Computed values

| crystal | symmetry | system | theory | remark | result |
|---|---|---|---|---|---|
| α-Al2O3 | R-3c | Mo on Al's site, charge +3, no free-carrier scattering, 1e20 defects/cm³, averaged over directions | PBEsol (partly with r2SCAN force constants) + T-matrix and Boltzmann transport | the same calculation in r2SCAN missed its lab check on dopants that give free carriers; the defect's scattering is probably a little low; may not be converged in the phonon mesh | reduction in lattice thermal conductivity at room temperature 33 %; defect-induced thermal resistivity at room temperature 14 m K/kW |
| [SiF2(OH)3]⁻ anion in water | - | trigonal bipyramid, spin singlet | B3LYP-D4/C-PCM with no outer waters | - | highest harmonic frequency 3822 1/cm |
| Al3Sc(111)/O-terminated α-quartz SiO2(0001) coincidence interface with Si substituted on Al sites | - | most stable site, solute coverage 1 atom per 0.87 nm², 3:4 coincidence cell, 30° rotation, SiO2 strained 1.7% and 1.7% | DFT (r2SCAN) | an idealized interface, with no sites tried inside the SiO2; the partner has distorted; a lower structure may exist | solute-to-nearest-Al distance for the Si solute 2.41 angstrom; solute-to-nearest-Sc distance for the Si solute 2.56 angstrom; solute-to-nearest-O distance for the Si solute 3.08 angstrom; atoms-in-molecules (AIM) charge of the Si solute atom -2.38 e; V_Vor(Si solute) 17.3 Å3 |
| monoclinic HfO2 | - | cobalt interstitial, charge 0, spin 1/2, about C1 symmetry, nucleus: Hf with 7 O at 2.04 to 2.25 Å, 4.88 Å from the atom with the most spin | r2SCAN on HSE06 geometries | - | N↑ − N↓ in the atom's Voronoi cell -0.006 electrons |
| diamond-cubic Ge | Fd-3m | N on Ge's site next to a vacancy of Ge, at the measured lattice, charge -3, atom: N with 3 Ge at 1.95 to 1.96 Å, part of the defect | DFT (r2SCAN) | - | QTAIM atomic charge of N in the ground state -1.38 e |
| a-InGaZnO4 (cooling rate 3 K/ps) | - | O atom (bonded to 1 In, 1 Ga and 2 Zn at 1.91 to 2.33 Å), defect-free, melt-quenched sample 1 | r2SCAN with semicore states | such values missed their lab check; a learned potential made the glass | ¹⁷O quadrupole coupling C_Q (eQV_zz/h) 3.67 MHz |
| amorphous multicomponent oxide with In, Ga and Zn cations in a mole ratio of 1:3:6 | - | O atom (bonded to 1 Ga and 2 Zn at 1.86 to 1.96 Å), defect-free, melt-quenched sample 4 | HSE06 on r2SCAN geometries | such values missed their lab check; a learned potential made the glass | ¹⁷O quadrupole coupling C_Q (eQV_zz/h) 4.20 MHz |
| P21/c ZrO2 with 12.5% of the cations replaced by Al, charge-balanced by O vacancies at 3.12% site concentration | - | relaxed lattice parameters and positions (zero stress), one Zr28Al4O62 SQS, no configurational averaging | hybrid DFT (HSE06) | not checked against measurements | computed band gap Eg (counting any defect levels) 5.31 eV |
| InF3(01-12) surface | - | reaction In* + 3 F* + 2 HBr(g) → In vacancy + InFBr2(g) + 2 HF(g) at a top In atom (originally bonded to 6 F), 1.17 nm² surface cell | ωB97M-V//r2SCAN+rVV10 | r2SCAN+rVV10 missed its lab check on which materials etch | ΔE_rxn per atom removed (overall reaction) 3.14 eV |
| amorphous In-Zn oxide (In:Zn = 1:1) | - | In atom (neighbours O at 2.14, 2.17, 2.19, 2.19, 2.20 and 2.32 Å; nearest metal Zn at 3.10 Å; 4.38 Å from the defect) at interstitial H (charge 0; as H on metal; nearest metals Zn at 1.7 Å, Zn at 1.9 Å, Zn at 2.5 Å, Zn at 3.1 Å and Zn at 3.1 Å) | LAK on r2SCAN geometries | a learned potential made the glass; the structure isn't a minimum in HSE06; the isotropic part lacks core polarization; this form is never the stable one in HSE06 | ¹¹⁵In hyperfine tensor average (Axx + Ayy + Azz)/3 -23.9 MHz; ¹¹⁵In hyperfine coupling tensor principal component (smallest in magnitude) -22.1 MHz; ¹¹⁵In hyperfine interaction along the principal axis of second-strongest coupling -24.7 MHz; principal value of A(¹¹⁵In) with the largest magnitude -25.1 MHz |
| aqueous Ga(OH)2(H2O)-PH2 + HF reaction (Ga–P cleavage, GaP cluster model) | - | 4 additional explicit waters, etchant concentration 1 mol/L, via initial coordination of the entering group to the metal | LC-ωPBE-D3(BJ)/SMD//B3LYP-D4 | this method missed its lab check; the metal has fewer neighbors than in many solids, so may react far more easily than its film; the metal may hold too few waters; ωB97M-V's barriers on metals are below measured ones | ΔG‡ at 25 °C (maximum rise in G from the reactants or any prior on- or off-path minimum) 56.8 kJ mol⁻¹; common logarithm of the transition-state theory (TST) rate per bond per second in 1 molar etchant at 25 °C 2.8 |
| SrHg | Pm-3m, #221 | relaxed using the r2SCAN functional | LAK + Boltzmann transport with a constant mean free path | the same calculation in r2SCAN missed its lab check | weak-field ordinary Hall coefficient at 295 K 0.457 ×10⁻¹⁰ m³/C |